Computed values

[r²SCAN] karrooite (MgTi2O5) in No. 63: electronic permittivity = 4.70, lowest optical vibration at Γ = 120 cm⁻¹, highest vibration at Γ, with the longitudinal shift = 907 cm⁻¹, lowest polar vibration = 124 cm⁻¹, static birefringence = 0.81
[r²SCAN] tetragonal ZnGeTeO6 in No. 102: density = 6.41 g/cm³, energy above competing phases = 10 meV/atom, cohesive energy = 4.17 eV/atom
[PBEsol, with the gap widened to HSE06's] cubic PtSnS (platinum tin sulfide) in No. 198, carriers: both: electronic permittivity with the gap widened to HSE06's = 18.1, static permittivity with the gap widened to HSE06's = 25.7
[RPBE] V2SnC MAX phase in P63/mmc, compare: mixture: volume in RPBE = 14.00 Å³ per atom, formation energy in RPBE = -0.311 eV per atom, largest moment on an atom in RPBE = 0.00 μB
[HSE06+D3] trigonal Li4Be2P2S in No. 164: calculated band gap = 1.86 eV
[r2SCAN+rVV10] Ca2Y3Te4F2 in P-3m1: net magnetic moment = 0.00 μB per atom
[r²SCAN] monoclinic Ti4Be5Si3 (titanium beryllium silicide) in No. 3: volume = 11.7 Å³ per atom
[r²SCAN] trigonal LiScMg6Ti2C in No. 156 (remark: the magnetic order is undecided): largest atomic moment = 0.09 μB, magnetisation = 0.01 T, size of the spin polarisation at Fermi level = 3 %
[Meep, on r2SCAN] SrRu2Rh2B4 in P-4: wire-grid extinction ratio at 365 nm = 31.6 dB, wire-grid transmittance at 365 nm = 65 %
[r2SCAN+U] tetragonal MgNi3O4 (magnesium nickel oxide) in No. 123: formation energy = -1.69 eV per atom
[the bands' velocities (r2SCAN, with PBEsol's spin-orbit correction)] tetragonal AcCd2Al2 intermetallic in No. 139, spin-orbit: if heavy: plasma energy in r2SCAN = 4.50 eV
[r2SCAN+U] tetragonal GeW2O6 in No. 136: shear modulus = 86 GPa, Young's modulus = 231 GPa